Calculated properties

wurtzite GaN, chromium substituting for gallium (Cr_{Ga}), charge +1, spin 1, about C3v symmetry, nucleus: Ga with 4 N at 1.94 to 1.96 Å, 6.07 Å from the atom with the most spin, mean of 6 alike
functional: PBEsol on HSE06 geometries
remark: the isotropic part lacks core polarization
isotropic hf interaction constant a of ⁶⁹Ga: 1.14 MHz
anisotropic part (A∥ − a_iso)/2 of the ⁶⁹Ga hyperfine interaction: 0.09 MHz

Pbca ZrO2 with 6.25% Al cation-site substitution, 1.56% compensating O-site vacancies and 3.12% uncompensated O-site vacancies, σ = 0, single SQS configuration, Zr30Al2O61
functional: r2SCAN
remark: not checked against measurements
shortest axis of the pseudocubic unit cell: 5.034 Å
intermediate pseudocubic lattice parameter: 5.072 Å
longest edge of the pseudocubic cell: 5.225 Å

reaction Ti(Cp)* → Ti(cyclo[CCHCHCHCH])* + H* on Si/Ti-terminated C54-TiSi2(131) (axes a < b < c)
functional: r²SCAN+rVV10//rev-vdW-DF2
remark: this method puts whole depositions too far uphill
energy of reaction with all species adsorbed separately: 0.51 eV

gaseous MnI(CO)5, name: pentacarbonyliodomanganese
functional: ωB97M-V//ωB97X-D3(BJ)
remark: not checked against measurements; the double hybrid and the other functionals disagree; probably a little low, as the bonds to iodine come out too short
VEA: 0.43 eV

α-cristobalite SiO2(101) surface with 4.9 Cl atoms per nm², aniline adsorbed, 1.63 nm² supercell
functional: transition-state theory on r²SCAN+rVV10
remark: not checked against measurements
base-10 logarithm of the rate constant for desorption of the intact molecule in s⁻¹ at 150 °C: 12.6

zircon-type HfSiO4, vacancy–vacancy complex (V_{O}–V_{Hf}), charge -3, spin 1/2, about Cs symmetry, nucleus: Si with 3 O at 1.63 Å, with the most spin
functional: HSE06
remark: the isotropic part lacks core polarization
smallest-magnitude principal value of the ²⁹Si hyperfine tensor: -791 MHz
²⁹Si principal hyperfine coupling constant (intermediate in magnitude): -792 MHz
²⁹Si HF tensor principal value Aii (largest in magnitude): -951 MHz

an O vacancy holding one H in amorphous In-Zn oxide (In:Zn = 1:1)
functional: HSE06 (relaxed in HSE06)
remark: a learned potential made the glass; not checked against measurements
site-to-site variation (standard deviation) of the reaction energy per H, vacancy (q = 0) filled from H2 gas to give the filled vacancy (q = +1), Fermi level at CBM: 0.32 eV
site-to-site variation (standard deviation) of the reaction energy per H, vacancy (q = +2) filled from H2 gas to give the filled vacancy (q = +1), Fermi level at CBM: 0.37 eV

α-Al2O3 (R-3c, no. 167), oxygen–silicon complex (O_{i}–Si_{Al}), charge +1, atom: Si with 6 O at 1.65 to 1.89 Å, part of the defect
functional: HSE06 ΔSCF on r²SCAN geometries
remark: such values missed their lab check; the frozen core may make Si's shifts 10 to 20% too large
Si 2p BE shift referenced to the silicon-on-aluminum defect with charge +1: -0.39 eV

reaction CH3CH2CO* + O* → CH3CHCO* + OH* on the Co(0001) surface
functional: harmonic transition-state theory on optB88-vdW//rev-vdW-DF2
remark: the same calculation in rev-vdW-DF2 missed its lab check on barriers
log10 of the forward rate constant in site⁻¹ s⁻¹ at 200 °C and unit coverages: 1.2
log10 of the forward rate constant in site⁻¹ s⁻¹ at 300 °C and unit coverages: 3.2
log10 of the forward rate constant in site⁻¹ s⁻¹ at 400 °C and unit coverages: 4.7
log10 kb (s⁻¹ per site, unit coverages) at 300 °C: 6.3

the aqueous cleavage of the Si-O bond of Si(OH)2F-OSi(OH)3 (a cluster model of SiO2) by HF2⁻, 3 further explicit waters, etchant at 1 mol/L, associative path
functional: ωB97M-V/C-PCM//B3LYP-D4
remark: this method missed its lab check
Gibbs free energy of the reactant complex relative to the separated reactants at 25 °C: -0.8 kJ mol⁻¹
Gibbs free energy of the first transition state (Si-F bond formation and H transfer) relative to the separated reactants at 25 °C: 22.5 kJ mol⁻¹
relative Gibbs energy of intermediate 1 (adduct, 25 °C, separated reactants = 0): -1.2 kJ mol⁻¹
ΔG of the second intermediate vs. separated reactants (adduct, 25 °C): 18.4 kJ mol⁻¹
TS3 free energy vs. free reactants (Si-O bond rupture, 25 °C): 29.0 kJ mol⁻¹
G(product complex) − G(separated reactants) at 25 °C: -16.5 kJ mol⁻¹

H3PO4-induced Si–O scission of Si(NH2)2(OH)-OSiH3 (SiON cluster model) in water, associative pathway, 3 additional explicit waters, etchant concentration 1 mol/L
functional: ωB97M-V/SMD//B3LYP-D4
remark: this method missed its lab check
ΔE_elec of the adduct intermediate Int3 vs. separated reactants: -138.1 kJ mol⁻¹
electronic energy of the fourth transition state relative to the separated reactants (2 H transfers): -92.7 kJ/mol
electronic energy of the adduct formed as the fourth intermediate, taking the reactants at infinite separation as zero: -96.5 kJ mol⁻¹
electronic energy of TS5 (Si–O bond cleavage) relative to the separated reactants: -74.1 kJ mol⁻¹
electronic energy of the post-reaction complex with respect to the separated reactants: -70.2 kJ mol⁻¹

Si(100)-(2×1), with one OH and one H on each dimer, and every OH on the same side of the row, reaction O-H* + MoO2Cl2 → O-MoO2Cl* + HCl, 1.18 nm² cell, gas at 10 Pa
functional: transition-state theory on r²SCAN+rVV10
remark: this method missed its lab check on sticking probabilities
log10 of net reaction events per site per second at 150 °C, disregarding competing reactions: 2.2
log10 of net reaction events per site per second at 250 °C, disregarding competing reactions: 1.6
log10 of net reaction events per site per second at 350 °C, disregarding competing reactions: 1.1
log10 of net reaction events per site per second at 450 °C, disregarding competing reactions: 0.9

Cu(111) with 1.1 I/nm² on the terrace, etch step *CuI + *I → CuI2(g) (the Cu is an adatom, and takes I from the terrace), 0.88 nm² surface cell
functional: transition-state theory on RPBE//r²SCAN+rVV10
remark: not checked against measurements; the products lie above the transition state
log10 of the rate constant of the barrier-crossing step at 25 °C, with k in s⁻¹: 11.3
log10 of the rate constant of the barrier-crossing step at 250 °C, with k in s⁻¹: 11.8
log10 of the rate constant of the barrier-crossing step at 600 °C, with k in s⁻¹: 12.1

β-Si3N4(0001) with 6.0 Cl and 6.0 NH per nm², recoil ejection of NH from the surface, 1.50 nm² cell, 0 K, one simulation of a 11.86 eV kick along the outward normal to the whole NH unit, which is anchored by 2 N-Si bonds and whose N sits 1.88 Å below the top atom
functional: r²SCAN molecular dynamics
net rise of the NH over the first 150.34 fs: 3.51 Å
net rise of the NH over the first 190.84 fs: 4.02 Å
net rise of the NH over the first 222.34 fs: 4.51 Å

O vacancy near where Al2O3 meets the (0001) face of 4H-SiC, 0.8 Å into the amorphous Al2O3 from interface 1, the Si face, (0001), of 4H-SiC against Al2O3, at a site bonded to 1 Al + 1 Si
functional: HSE06
remark: one site in one model
net magnetic moment (spin only) in charge state +1: 1 μB
shortest Si–Al separation across the vacancy, charge state +1: 3.48 Å
maximum Hirshfeld spin moment on a single atom (Si), charge state +1: 0.49 μB

single O atom adsorbed on suspended single-layer black phosphorus
functional: rev-vdW-DF2
ground-state charge for electron chemical potential at midgap: 0.00 e

ScAl7N8 (Cm), Fe on Sc's site, an ordered alloy
functional: HSE06
remark: a charge may not be stable; this method missed its lab check
maximum stable charge state: 2 e

reaction CH2CH* + O* → C2H2* + OH* on the Mo(321) surface
functional: rev-vdW-DF2
remark: this method missed its lab check
Ea relative to separately adsorbed reactants: 1.24 eV

a-Ga-Zn-O (cation ratio Ga:Zn = 5:1), Ga atom (bonded to 4 O; 3.57 Å from the defect) at interstitial H (charge +1; as a hydroxyl; nearest metals Ga at 2.3 Å, Ga at 2.4 Å, Zn at 2.4 Å, Ga at 2.7 Å and Ga at 2.8 Å)
functional: r2SCAN
remark: such values missed their lab check; a learned potential made the glass; the sign means little, as η is near 1
⁷¹Ga NMR quadrupolar coupling parameter C_Q: -13.1 MHz
ηQ: 0.93

Ru (0001), bare, RuO4 adsorbed on a full inhibitor layer of butylphosphonic acid (bound by BuPO3H2 → PC4H10O3* + ½ H2; 5.7 per nm²), less one molecule per cell,, 10 Pa gas pressure, 1.57 nm² cell
functional: transition-state theory on optB88-vdW//r²SCAN+rVV10
remark: not checked against measurements; it binds more strongly between the inhibitors; the adsorbed precursor is ionized, so this holds only at about one per cell; the reference layer relaxed to a lower form; with estimated vibrations
log10 of the equilibrium fractional coverage by the intact molecule at 250 °C, ignoring reactions: 0.0

a-In-Ga-O (cation ratio In:Ga = 3:1), O atom (bonded to 4 In; 2.75 Å from the defect) at an O vacancy (charge +2; the missing O was bonded to 4 In; nearest metals In at 2.3 Å, In at 2.3 Å, In at 2.5 Å, In at 3.0 Å and In at 3.2 Å)
functional: r2SCAN
remark: such values missed their lab check; a learned potential made the glass; includes a lasting rearrangement of the glass
electric quadrupole coupling constant C_Q of the O-17 nucleus: -2.10 MHz
ηQ: 0.58

slab model of the antipolar orthorhombic Pbca ZrO2 (100) surface (free-standing, 6 cation layers), reference cell for hkl: 10.1 × 5.3 × 5.1 Å, O → NH substitutions per face: 2 per 27 Å²
functional: HSE06 on r²SCAN+rVV10 geometries
remark: not checked against measurements
specific surface energy (mean of both faces, relative to the crystal and free NH3 and H2O at 0 K): 2.76 J m-2
total energy referenced to the monoclinic (P21/c) bulk crystal and isolated NH3 and H2O at T = 0 K: 823.0 meV per cation
polymorph energy of the bulk from which the slab was cut, measured from the monoclinic (P21/c) bulk: 55.1 meV per cation
E_sub per O replaced by NH (referenced to the clean slab, NH3 consumed, H2O formed, negative if favored): 0.841 eV

gas-phase ion-pair formation e⁻ + ZnEt2(NH3) → ZnEt(NH3)⁺ + C2H5⁻ + e⁻
functional: r²SCAN-D4//ωB97X-D3(BJ)
remark: not checked against measurements
Eth (thermochemical, 0 K): 8.07 eV

a-InGaZnO4 at a low density of 5.53 g/cm³, O atom (bonded to 2 In and 1 Ga; 2.87 Å from the defect) at interstitial H (charge -1; as H on metal; nearest metals Ga at 1.6 Å, Zn at 1.7 Å, Ga at 3.1 Å, Ga at 3.1 Å and Ga at 3.1 Å)
functional: LAK on r²SCAN geometries
remark: such values missed their lab check; a learned potential made the glass; usually not the lowest form at this charge
electric quadrupole coupling constant C_Q of the O-17 nucleus: 4.05 MHz